Calculated properties

[rev-vdW-DF2//r2SCAN+rVV10] pristine TiN(100), bis(cyclopentadienyl)dihydridomolybdenum adsorbed on a full inhibitor layer of acetylacetone (enol) (bound by Hacac → C5H7O2* + ½ H2; 3.4 per nm²), less one molecule per cell,, 1.78 nm² surface unit cell (remark: not checked against measurements): molecular E_ads, negative for exothermic adsorption = -0.44 eV
[r2SCAN ΔSCF on r2SCAN+rVV10 geometries] dried amorphous SiO2 surface with strained, exposed Si and a free OH density of 1.4 nm⁻², surface Si atom (bonded to 4 O, and to C of the adsorbate; 1.4 Å below the adsorbate-free surface's top heavy atom) beside intact adsorbed (2,4-dimethylpentadienyl)(ethylcyclopentadienyl)ruthenium, 0.69 nm⁻² coverage (remark: its lab check passed, but had no case like this; one small patch, and a learned potential made the glass; the surface is metastable, as it has a lower form): binding energy E_b of the silicon 2p3/2 level with respect to the vacuum level of the surface without adsorbates (calibrated to one measured line) = 108.38 eV, Si 2p3/2 binding energy shift relative to the substrate peak = -0.43 eV, initial-state contribution to the Si 2p3/2 core-level shift relative to the substrate peak = 0.30 eV, final-state contribution to the Si 2p3/2 core-level shift relative to the substrate peak = -0.73 eV
[HSE06 ΔSCF on r2SCAN+rVV10 geometries] bare Ge(100), with buckled dimers (p(2×2)), C atom (in C2H6Al; bonded to 3 H and Al; one of 2 alike) of reacted AlMe3 (split into C2H6Al (on Ge) and CH3 (on Ge)), coverage 0.78 per nm² (remark: its lab check passed, but had no case like this; other products may be lower): binding energy E_b of the carbon 1s level with respect to the vacuum level of the surface without adsorbates (calibrated to one measured line) = 288.45 eV
[r²SCAN] amorphous In-Ga-Zn-O (In:Ga:Zn = 5:1:6), Zn atom (bonded to 4 O; to 5 O without the defect; 3.64 Å from the defect) at interstitial H (charge -1; as H on metal; nearest metals Zn at 1.6 Å, Zn at 1.7 Å, In at 2.7 Å, In at 3.4 Å and Ga at 3.6 Å) (remark: not checked against measurements; a learned potential made the glass; usually not the lowest form at this charge; includes a lasting rearrangement of the glass; without the cell's charged background, about 0.2 eV higher per unit of positive charge; with the core hole its sign may differ): initial-state Zn 1s core-level binding energy shift relative to the Zn average in the defect-free film = 0.39 eV, initial-state Zn 1s core-level shift (CLS) from the same atom's binding energy in the pristine structure = 0.09 eV
[ωB97X-D3(BJ)] the gas-phase reaction HfCpCl3 + SiH(OSiH3)3 → Hf(Si(OSiH3)3)CpCl2 + HCl, second reactant: a molecular model of a hydride; surface modeled: silica: Hf-Si bond length in the first product (bond formed by the reaction) = 2.68 angstrom, Mayer bond order of the new Hf-Si bond in the first product = 0.92, Hirshfeld charge of Hf in the first product = 0.49 e, new H–Cl bond length in the second product = 1.28 angstrom, MBO of the newly formed H–Cl bond in product 2 = 0.99
[transition-state theory with Eckart tunneling on PW6B95-D3(BJ)//ωB97X-D3(BJ)] homogeneous gas-phase protolytic reaction between SiH3N(CH3)2 and HCl producing SiH3Cl and HN(CH3)2 (remark: the same calculation in ωB97M-V missed its lab check on rates; overstated, as the saddle lies below the reactants): log10(k_∞/cm³ molecule⁻¹ s⁻¹) at 100 °C = -11.8, log10(k_∞/cm³ molecule⁻¹ s⁻¹) at 200 °C = -12.3, log10(k_∞/cm³ molecule⁻¹ s⁻¹) at 300 °C = -12.5, log10(k_∞/cm³ molecule⁻¹ s⁻¹) at 400 °C = -12.7
[rev-vdW-DF2//r2SCAN+rVV10] Si0.5Ge0.5(100)(2×1) with one H per dimer atom, etch step Cl2(g) → Cl (on a further Si) + Cl (on a further Si), with the surface's Ge-Si and Ge-Si parted (the first reaction of Cl2 near the Ge-Ge back bond of (*Ge)2(*SiH)GeH), surface unit cell of 1.22 nm² (remark: not checked against measurements; one random arrangement of the alloy): E_ads before reaction (negative = bound) = -0.33 eV
[ωB97M-V/SMD//B3LYP-D4] aqueous Sn-O scission with HF as the etching species (Sn(OH)3-OSn(OH)3 cluster for SnO2), 2 additional explicit H₂O, etchant at 1 mol L⁻¹, path starting with binding of the new group at the metal center (remark: this method missed its lab check; includes the metal's uptake of water; the metal may hold too few waters; forms with a further bridge, which can be much lower, were left out): relative electronic energy of the pre-reactive complex (separated reactants set to zero) = -105.3 kJ/mol, electronic energy of TS1 (Sn–F bond formation and H transfer) relative to the separated reactants = -99.9 kJ/mol, electronic energy, with respect to the isolated reactants, of the intermediate with the bond unbroken and a new group other than H2O bound to the metal centre = -172.5 kJ/mol, electronic energy change from the isolated reactants to transition state 2 (Sn-O bond dissociation) = -129.8 kJ/mol, relative electronic energy of the product complex (separated reactants set to zero) = -133.5 kJ/mol
[HSE06 ΔSCF on r2SCAN geometries] amorphous In-Ga-Zn-O (In:Ga:Zn = 3:1:2), Ga atom (neighbours O at 1.87, 1.92, 1.93, 1.95 and 2.00 Å; nearest metal In at 2.97 Å), defect-free, melt-quenched sample 6 (remark: not checked against measurements; a learned potential made the glass): Ga 2p core-level shift (CLS) from the mean Ga binding energy in the pristine film = -0.09 eV
[r2SCAN+rVV10] trisilylamine adsorbed on fluorinated α-Al2O3(0001), with 15.3 bridging F per nm², 0.73 intact molecules per nm²: Q_Bader(adsorbate), net = 0.04 e, shift in the local vacuum level above the surface upon adsorption = 0.08 eV
[ωB97M-V//ωB97X-D3(BJ)] gas-phase dissociation BH2(SMe)⁺ → BH(SMe) + H⁺ (remark: not checked against measurements): dissociation energy D_0 = 8.22 eV
[ωB97M-V//ωB97X-D3(BJ)] gas-phase dissociative ionization e⁻ + Si(nBu)F3 → Si(nBu)F2 + F⁺ + 2 e⁻ (remark: not checked against measurements): thermochemical onset at 0 K = 24.50 eV
[r2SCAN+rVV10] superlattice built from repeated rutile TiO2/SnO2 (100) bilayers, 2 and 1 cation planes in turn, stress-free, space group Pnn2 (remark: not checked against measurements; the rutile cell can't hold a distortion that may lower it): average Ti–ligand bond length = 1.960 angstrom, shortest Ti–X bond (X = any bonded atom) = 1.904 angstrom, effective CN of Ti atoms = 5.9, Δr_max(Ti) from the ideal site = 0.09 angstrom, average Sn–ligand bond length = 2.044 angstrom, shortest Sn–X bond (X = any bonded atom) = 2.030 angstrom
[r²SCAN] amorphous-phase Ga2O3, O atom (bonded to 3 Ga; 2.88 Å from the defect) at interstitial H (charge -1; as a hydroxyl; nearest metals Ga at 2.4 Å, Ga at 2.4 Å, Ga at 2.5 Å, Ga at 2.8 Å and Ga at 3.2 Å) (remark: such values missed their lab check; a learned potential made the glass; metals trap two of the electrons, and in HSE06 such forms are almost never as stable as charge +1; includes a lasting rearrangement of the glass): electric quadrupole coupling constant C_Q of the O-17 nucleus = 6.58 MHz, quadrupolar asymmetry parameter η_Q = 0.30
[RPBE] Ru2Si [Pnma], Si on Ru's site paired with one Ru vacancy (remark: the same calculation in r2SCAN missed its lab check on diffusion in compounds; a lower path may exist): migration barrier along the a axis = 1.38 eV, sum of defect formation energy and migration barrier along a, stoichiometric crystal at 300 °C = 3.52 eV, activation energy for migration along [010] = 1.19 eV, Q_b (formation plus migration), stoichiometric composition at 300 °C = 3.32 eV, diffusion barrier along [010] with the lowest metastable state along the pathway as the energy zero = 0.99 eV, c-axis migration barrier = 1.38 eV
[ωB97M-V//ωB97X-D3(BJ)] gas-phase dissociative electron attachment e⁻ + Ge(iPr)Cl3 → GeCl3 + iPr⁻ (remark: not checked against measurements): thermochemical onset at 0 K = 3.43 eV
[HSE06] monoclinic ZrO2 [P21/c], Ga on Zr's site, in its lowest form at each charge (remark: not checked against measurements): relaxation volume in charge state -1 with the Fermi level at the valence band maximum = -2.2 Å3, charge-state -1 relaxation volume, Fermi level pinned to the conduction band edge = -1.7 Å3, gradient of formation energy against tensile biaxial strain, (001) plane, charge -1, p-type limit (E_F at VBM) = 79 meV/%, first derivative of the defect formation energy with respect to tensile strain, [100] uniaxial stress, q = -1, Fermi level pinned at the top of the valence band = -15 meV/%
[r2SCAN+rVV10] adsorbate-free Ru(0001), loss peak (mostly the antisymmetric deformation of CH3 bonded to N) in the infrared difference spectrum (after less before, reacting groups only, field normal to the surface, 20 cm-1 line width) of the step NMe2* + H* → HNMe2 (earlier: HNMe2 dissociates at a bond to H), 1.0 nm² supercell (remark: not checked against measurements; the product may have lower forms): lost infrared intensity, normalised to one cell and quoted for a single line of matching height = 1.1 km/mol
[r2SCAN+rVV10] unsupported (100) nanosheet comprising 12 cationic layers of t-HfO2 (P42/nmc), Miller indices referred to a 3.6 × 3.6 × 5.2 Å cell, clean surface (remark: not checked against measurements; it may have no barrier to the lower form; only metastable): mean M–(μ_2-O) bond distance on the face with the higher vacuum energy level = 2.05 angstrom, mean Bader charge on O atoms coordinated to 2 cations on the higher-vacuum-level face = -1.27 e, mean M–(μ_3-O) bond distance on the face with the higher vacuum energy level = 2.15 angstrom, mean Bader charge on O atoms coordinated to 3 cations on the higher-vacuum-level face = -1.31 e
[rev-vdW-DF2] Al(EtCp)(CH3)2 adsorbed on Al/Ir-terminated IrAl(110): change in zero-point energy upon adsorption = 0.03 eV, adsorbate net charge from Bader charge analysis = 0.05 e, Δφ on adsorption at 1.79 nm² per adsorbate = -0.70 eV, ω_max of the adsorbate (harmonic) = 3058 1/cm
[harmonic transition-state theory on r2SCAN+rVV10//rev-vdW-DF2] the reaction SiFI3* → SiFI2* + I* on Si-terminated C54-TiSi2(111) (remark: the same calculation in rev-vdW-DF2 missed its lab check on barriers): decadic logarithm of the forward rate coefficient in s⁻¹ at 200 °C = 10.4, decadic logarithm of the forward rate coefficient in s⁻¹ at 300 °C = 10.8, decadic logarithm of the forward rate coefficient in s⁻¹ at 400 °C = 11.1, log10(k_rev/s⁻¹) at 300 °C, per site at unit coverages = 0.6, reactive sticking coefficient at 300 °C (log10) = -1.4
[dielectric-dependent range-separated hybrid r2SCAN] selenium adatom on a single layer of GaSe in vacuum, with no substrate: most stable charge state for E_F at midgap = 0.00 e, maximum stable defect charge q_max = 1 e, most negative stable charge state = -1 e
[RPBE//rev-vdW-DF2] elementary step CHNH2* + * → CHNH* + H* on Ir(111) (remark: not checked against measurements): reaction energy with each species adsorbed separately = 0.09 eV
[r²SCAN] L21 Rh2CuSn, r2SCAN-relaxed structure: Sharvin conductance per unit area through the (001) plane = 0.586 ×10¹⁵ S/m², Sharvin conductance per unit area through the (110) plane = 0.537 ×10¹⁵ S/m², Sharvin conductance per unit area through the (111) plane = 0.556 ×10¹⁵ S/m²
[transition-state theory on HSE06-D3(BJ)//r2SCAN+rVV10] β-Si3N4(0001) surface with 6.0 NH2/nm² and 6.0 NH/nm², reaction Ru(dmbd)(CO)3 → Ru(dmbd)(CO)2* + CO (neutral ligand's displacement; dmbd = 2,3-dimethylbutadiene), surface cell area 1.50 nm² (remark: not checked against measurements): log10(k/s⁻¹) from the adsorbed state at 100 °C = -9.6, log10(k/s⁻¹) from the adsorbed state at 200 °C = -4.9, log10(k/s⁻¹) from the adsorbed state at 300 °C = -1.8, log10(k/s⁻¹) from the adsorbed state at 400 °C = 0.3
[transition-state theory with Eckart tunneling on r2SCAN-D4//ωB97X-D3(BJ)] the gas-phase ligand exchange Rh(CH2CHCH2)3 + BCl3 → Rh(CH2CHCH2)2Cl + BCl2CH2CHCH2 (remark: not checked against measurements; overstated, as the saddle lies below the reactants): log10(k_∞/cm³ molecule⁻¹ s⁻¹) at 100 °C = -15.6, log10(k_∞/cm³ molecule⁻¹ s⁻¹) at 200 °C = -15.6, log10(k_∞/cm³ molecule⁻¹ s⁻¹) at 300 °C = -15.6, log10(k_∞/cm³ molecule⁻¹ s⁻¹) at 400 °C = -15.6
[PBE0-D3(BJ)] gas-phase reaction SiH3(NsBu2) + NH3 → SiH3(NH2) + HNsBu2 (remark: not checked against measurements): ΔH_rxn at 298 K = -3.8 kJ/mol, reaction entropy at a temperature of 298 K and a pressure of 1 bar = 30 J/(mol K)
[r2SCAN on r2SCAN+rVV10 geometries] adsorbate-free Si(100) with buckled Si-Si dimers in a p(2×2) arrangement, surface Si atom (bonded to 3 Si, and to N of the adsorbate; 0.2 Å below the adsorbate-free surface's top heavy atom) beside intact adsorbed SiH3(NEt2), 0.85 nm⁻² coverage (remark: at best metastable, as a reacted form is lower): Si Bader charge (ground state) = 0.33 e, QTAIM charge of Si in the presence of the core hole, including the hole's charge = -0.51 e
[r²SCAN] amorphous In-Ga-Zn-O (In:Ga:Zn = 2:1:1), In atom (neighbours O at 2.13, 2.20, 2.22, 2.33 and 2.34 Å; H at 1.75 Å; nearest metal Zn at 3.03 Å; 1.75 Å from the defect) at interstitial H (charge -1; as H on metal; nearest metals In at 1.8 Å, Ga at 2.6 Å, Zn at 2.7 Å, Zn at 2.7 Å and In at 2.7 Å) (remark: such values missed their lab check, which had only other elements; a learned potential made the glass; usually not the lowest form at this charge; includes a lasting rearrangement of the glass): nuclear quadrupole interaction constant C_Q(¹¹⁵In) = -398 MHz, quadrupolar asymmetry parameter η_Q = 0.57
[ωB97M-V//ωB97X-D3(BJ)] the gas-phase dissociative electron attachment e⁻ + SiH2(NMe2)2 → SiH(NMe2)2 + H⁻ (remark: not checked against measurements): thermochemical onset at 0 K = 3.19 eV
[PBEsol] monoclinic (P21/c) ZrO2 with Zn on 3.12% of the cation sites and Mo on 3.12% of the cation sites, stress-free, one quasi-random Zr30ZnMoO64 cell (remark: not checked against measurements): mean optical dielectric constant = 5.45
[r²SCAN] O interstitial in low-density amorphous InGaZnO4 (4.75 g/cm³), site relaxing to an O–O peroxide dimer in the 0 charge state, with neighbors Zn at 2.01 Å and In at 2.25 Å on one end, Ga at 1.90 Å and In at 2.27 Å on the other (remark: a learned potential made the glass; not checked against measurements, and a related check on crystals missed; a single hole may be bound too weakly; one site in one model; includes a lasting rearrangement of the glass; a lower form of another sort isn't counted): effective correlation energy U_eff = -0.41 eV